DFT results

According to transition-state theory on r²SCAN+rVV10, the reaction PH3(g) → PH2* + H* (dissociative adsorption; PH2 goes to the Si atom and H to the Ge atom) at two bonded surface atoms (bare Si and bare Ge) on otherwise hydrogen-covered silicon (110) surface (1.25 nm² cell) (remark: this method missed its lab check on barriers) has a log10[k(800 °C)/s⁻¹], starting from the adsorbed state of 9.7 and a log10[k(1000 °C)/s⁻¹], starting from the adsorbed state of 10.2.

At the transition-state theory on HSE06-D3(BJ)//r²SCAN+rVV10 level, the reaction Si-H* + MoO2Cl2 → Si-MoO2Cl* + HCl (ligand exchange on a hydrogen-ended surface) on Si(110) with each top-layer Si atom bearing one H (1.25 nm² cell) (remark: not checked against measurements) shows a log10[k(300 °C)/s⁻¹], starting from the adsorbed state of -1.9 and a log10[k(400 °C)/s⁻¹], starting from the adsorbed state of 0.2.

At the transition-state theory on ωB97M-V//r²SCAN+rVV10 level, the reaction O-H* + SiCl4 → O-SiCl3* + HCl (first ligand exchange) on amorphous SiO2 with an areal OH density of 4.1 groups/nm² (1.45 nm² cell) (remark: r2SCAN+rVV10 missed its lab check on barriers; one patch of a glass that a learned potential made) shows a log10[k(300 °C)/s⁻¹], starting from the adsorbed state of 0.7 and a log10[k(400 °C)/s⁻¹], starting from the adsorbed state of 2.2.